With HSE06, we obtain for CaAu2InS4 in I-42m an energy of formation of -0.70 eV/atom.

With HSE06, we obtain for Zr4InGeN2 in No. 187 an energy of formation of -1.22 eV/atom.

With PBEsol, we obtain for SrCdZn2Sn in Imm2 an energy of formation of -0.29 eV/atom.

With optB86b-vdW, we obtain for Ti2TaNbC4 in P2/m an energy of formation of -0.84 eV/atom.

With PBEsol, we obtain for Pb3CdTeS3 in No. 47 an energy of formation of -0.42 eV/atom.

With MS2, we obtain for Cd2ScZn in No. 216 an energy of formation of -0.23 eV/atom.

With AM05, we obtain for CaNi2P4 in I4/mmm (remark: doubtful: it includes the strain energy of another functional's geometry) an energy of formation of -0.66 eV/atom.

With rMS-RPBEl, we obtain for VWIr2 in Cmmm an energy of formation of -0.43 eV/atom.

Calculations on ZrAuZn4 in P6/mmm with SCAN+rVV10 yield an energy of formation of -0.36 eV/atom.

With r2SCAN, we obtain for SrPbFeNbO6 in No. 216 (remark: not the ground state) an energy of formation of -2.40 eV/atom.

Calculations on LaTeF in No. 187 with PBEsol yield an energy of formation of -2.77 eV/atom.

Calculations on W2TiSi2C5 in No. 160 with r2SCAN yield an energy of formation of 0.11 eV/atom.

As measured, NbB2 (hexagonal, P6/mmm) has a formation enthalpy of -0.853 eV/atom. With HSE06, we obtain for NbB2 in No. 194 an energy of formation of -0.74 eV/atom.

With r2SCAN+D4+SOC, we obtain for InB3Sb4 in No. 8 (remark: doubtful: it includes the strain energy of another functional's geometry) an energy of formation of 0.40 eV/atom.

With HSE06, we obtain for Pb4SeTe3 in No. 123 an energy of formation of -0.48 eV/atom.

Calculations on GaAl5 in No. 164 with PET-MAD-S 1.6 (machine-learned potential) yield an energy of formation of 0.03 eV/atom.

Calculations on Ag2GeSe2Te in No. 44 with GAM yield an energy of formation of -0.16 eV/atom.

Calculations on Zr2TiS2Se4 in No. 164 with rVV10 yield an energy of formation of -1.31 eV/atom.

With PET-OMat-S (machine-learned potential), we obtain for LaPtCu4 in No. 216 an energy of formation of -0.31 eV/atom.

Calculations on Li2BaMg2Ga2 in R-3m with r2SCAN yield an energy of formation of -0.27 eV/atom.

With optB88-vdW, we obtain for In2Ga5P3As4 in No. 160 (remark: doubtful: it includes the strain energy of another functional's geometry) an energy of formation of -0.30 eV/atom.

With r2SCAN+rVV10, we obtain for BaNiGa in No. 187 an energy of formation of -0.22 eV/atom.

With LDA, we obtain for Ta3AsP2 in P-6m2 an energy of formation of -0.90 eV/atom.

With LDA, we obtain for K2CdSnS4 in I-4 an energy of formation of -0.94 eV/atom.

Calculations on NbW3 in No. 225 with vdW-DF2 yield an energy of formation of -0.07 eV/atom.

With MS2, we obtain for K2PtF4 in No. 123 (remark: doubtful: it includes the strain energy of another functional's geometry) an energy of formation of -2.00 eV/atom.

Calculations on CsNaS in P42/mmc with GAM yield an energy of formation of -0.68 eV/atom.

Calculations on Ru2CuAl in No. 47 with MACE-MPA-0 (machine-learned potential) yield an energy of formation of -0.08 eV/atom.

With HSE06, we obtain for Li4PbSb2 in No. 166 an energy of formation of -0.54 eV/atom.

Calculations on FePdAl2 in No. 123 with mBEEF yield an energy of formation of -0.76 eV/atom.

With optB86b-vdW, we obtain for LuNbS4 in No. 15 (remark: doubtful: it includes the strain energy of another functional's geometry) an energy of formation of -1.45 eV/atom.

With r2SCAN+D3(BJ)+SOC, we obtain for Sc3As2 in No. 166 an energy of formation of -1.19 eV/atom.